When the band of the rock of CH3 bonded to N (mixed with the antisymmetric N-C stretch of CH3 bonded to N; the 4th highest in wavenumber of 4 such; one mode per cell) at the reacting site after the step O-H* + O-Hf(C5H5)(NMe2)2* → (O)2Hf(C5H5)(NMe2)* + HNMe2 (earlier: HfCp(NMe2)3 binds at O-H and loses NMe2 as HNMe2) on a-SiO<sub>2</sub> (4.1 OH/nm²) (1.5 nm² supercell) is calculated with DFT-PBEsol (remark: such values missed their lab check in r2SCAN+rVV10; one small patch, and a learned potential made the glass; the product may have lower forms), the harmonic frequency is 1034 1/cm.
When the S<sub>Si</sub>–F<sub>i</sub> center in elemental silicon (charge +1, C1 symmetry, local vibrational mode: the only one, mainly a stretch of Si-F) is calculated with RPBE at r²SCAN's lattice, the vibrational wavenumber in the harmonic approximation using a cell with 64 sites and a single k point is 785 1/cm.